DFT results

We ran r2SCAN+rVV10 on the reaction Co(C5H5)* + H2 → CoH* + CpH on TiN(111), with a full layer of O in the places of the next N, and H on one O in three, carrying the product of O-H* + CoCp2 → O-Co(C5H5)* + CpH (0.93 nm² cell) (remark: the precursor's own reaction is doubtful; the reference surface isn't in its lowest form) and found that its length of the new Co-H bond in the product is 1.55 Å.

We ran r2SCAN+rVV10 on the reaction [C2H5S2]* + HfCl4 → Cl* + [C2H5S2]HfCl3 at a full inhibitor layer of 1,2-ethanedithiol (bound by ethanedithiol + OH* → C2H5S2* + H2O; 3.3 per nm²) on a-HfO2 with an OH site density of 6.7 sites/nm² (1.19 nm² cell) (remark: an unconfirmed saddle; one patch of a glass that a learned potential made) and found that its reacting Hf-S distance at the transition state (shorter of two) is 2.76 Å, its longer of the two Hf-S distances involved in the reaction at the transition state is 3.57 Å, its reacting Cl-Hf distance at the transition state (shorter of two) is 2.52 Å and its longer of the two Cl-Hf distances involved in the reaction at the transition state is 3.37 Å.

We ran transition-state theory on optB88-vdW//r2SCAN+rVV10 on the reaction MoCl5 → MoCl4* + Cl* at a full inhibitor layer of benzoic acid (bound by PhCOOH → C7H5O2* + ½ H2; 2.0 per nm²) on Mo (110), bare (1.54 nm² cell, gas at 10 Pa) (remark: not checked against measurements; the product can fall back, so it assumes a further step that takes 1 s; with estimated vibrations) and found that its log10 of net reaction events per site per second at 250 °C, disregarding competing reactions is -4.7, its log10 of net reaction events per site per second at 400 °C, disregarding competing reactions is -3.7 and its log10 of net reaction events per site per second at 550 °C, disregarding competing reactions is -4.7.

We ran transition-state theory on r2SCAN+rVV10 on the reaction [C4H9S]* + SiH3(NiPr2) → NiPr2* + [C4H9S]SiH3 (SiH3(NiPr2) = (diisopropylamino)silane) at a full inhibitor layer of butanethiol (bound by BuSH → C4H9S* + ½ H2; 6.1 per nm²) on W (110), bare (1.48 nm² cell, gas at 10 Pa) (remark: not checked against measurements; from a constrained structure, not a true saddle; with estimated vibrations) and found that its log10(A / s⁻¹) for the reaction from the adsorbed state at 250 °C is 12.0 and its log10 k_fwd (k_fwd in s⁻¹, adsorbed reactant) at 250 °C is -61.2.

When the reaction HfCl4 → HfCl3* + Cl* at a full inhibitor layer of (dimethylamino)dimethyl(octyl)silane (bound by SiMe2(nOct)(NMe2) → SiC12H28N* + ½ H2; 1.9 per nm²), less one molecule per cell, on Ru (0001), bare (1.57 nm² cell) is calculated with r2SCAN+rVV10 (remark: the inhibitors move aside, over an unknown barrier; the reference layer relaxed to a lower form), the partial charge of the reacting Hf atom at the transition state from Bader analysis is 2.04 e and the partial charge of the reacting Cl atom at the transition state from Bader analysis is -0.58 e.

We ran HSE06-D3(BJ)//r2SCAN+rVV10 on trihydrido(trimethylamine)aluminium adsorbed on a-SiO2 with an OH site density of 4.1 sites/nm² (1.45 nm² cell) (remark: not checked against measurements; one patch of a glass that a learned potential made; the slab has a lower form) and found that its ΔE_ads for the molecularly adsorbed state (negative = stable) is -1.29 eV.

When the reaction C8H18O3P* + H* → C8H18 + HO3P* at a full inhibitor layer of octylphosphonic acid (bound by OctPO3H2 + NH2* → PC8H18O3* + NH3; 4.3 per nm²) on amorphous Si3N4 with 4.3×10¹⁴ cm⁻² NH2 and 4.3×10¹⁴ cm⁻² NH (1.16 nm² cell) is calculated with ωB97M-V//r2SCAN+rVV10 (remark: r2SCAN+rVV10 missed its lab check on layers' densities and losses; its edge-sharing tetrahedra may be unusually reactive; one patch of a glass that a learned potential made; the slab has a lower form), the activation energy (E_act) is 3.01 eV.

We ran transition-state theory on HSE06-D3(BJ)//r2SCAN+rVV10 on MoCl5 adsorbed on a full inhibitor layer of acetic acid (bound by AcOH + OH* → C2H3O2* + H2O; 3.4 per nm²) on amorphous WO3 with 4.1 OH/nm² (model of the native oxide on W) (1.46 nm² cell) (remark: not checked against measurements; one patch of a glass that a learned potential made; with estimated vibrations) and found that its Arrhenius activation energy of molecular desorption at 400 °C is 1.19 eV, its log10 of the rate constant for non-dissociative desorption in s⁻¹ at 250 °C is 6.7, its log10 of the rate constant for non-dissociative desorption in s⁻¹ at 400 °C is 9.3 and its log10 of the rate constant for non-dissociative desorption in s⁻¹ at 550 °C is 10.9.

We ran r2SCAN+rVV10 on the reaction [C6H6N]* + Ru(tmm)(CO)3 → [C6H6N]Ru(tmm)(CO)2* + CO (Ru(tmm)(CO)3 = tricarbonyl(trimethylenemethane)ruthenium) at a full inhibitor layer of aniline (bound by aniline + OH* → C6H6N* + H2O; 3.6 per nm²), less one molecule per cell, on Co native oxide surface model: wurtzite CoO(0001), 5.7 OH/nm², all bridging (1.40 nm² cell) (remark: not checked against measurements; a higher saddle may lie on the way; from a constrained structure, not a true saddle; the constraint may raise the top) and found that its transition-state energy relative to the separated reactants is 2.91 eV and its barrier height measured from the adsorbed state is 3.60 eV.

When tricarbonyl(1,3-cyclohexadiene)ruthenium adsorbed on a full inhibitor layer of 3-hexyne (bound by hexyne → C6H9* + ½ H2; 2.7 per nm²), less one molecule per cell, on Cu (111), bare (1.48 nm² cell) is calculated with rev-vdW-DF2//r2SCAN+rVV10 (remark: not checked against measurements; the inhibitors move aside, over an unknown barrier), the ΔE_ads for the molecularly adsorbed state (negative = stable) is -0.70 eV.

We ran transition-state theory on HSE06-D3(BJ)//r2SCAN+rVV10 on the reaction Mo(cht)(CO)2* + H2 → Mo(cht)(CO)2(H2) (which leaves the surface) on AlN(0001), with NH2 on three in four of the top Al atoms and NH3 on the rest, carrying the product of Mo(cht)(CO)3 → Mo(cht)(CO)2* + CO (1.00 nm² cell, gas at 10 Pa) (remark: not checked against measurements; a higher saddle may lie on the way; an unconfirmed saddle; the polar slab has an unscreened field) and found that its log10 of net reaction events per site per second at 150 °C, disregarding competing reactions is -3.6, its log10 of net reaction events per site per second at 250 °C, disregarding competing reactions is -2.1, its log10 of net reaction events per site per second at 350 °C, disregarding competing reactions is -1.1 and its log10 of net reaction events per site per second at 450 °C, disregarding competing reactions is -0.4.

When MoCl5 adsorbed on a full inhibitor layer of butanal (bound by butanal → C4H7O* + ½ H2; 6.1 per nm²), less one molecule per cell, on Co (0001), bare (1.47 nm² cell, gas at 10 Pa) is calculated with transition-state theory on r2SCAN+rVV10 (remark: not checked against measurements; it binds more strongly between the inhibitors; the adsorbed precursor is ionized, so this holds only at about one per cell; the inhibitors move aside, over an unknown barrier; the reference layer relaxed to a lower form; with estimated vibrations), the log10 of the equilibrium fractional coverage by the intact molecule at 400 °C, ignoring reactions is -3.8.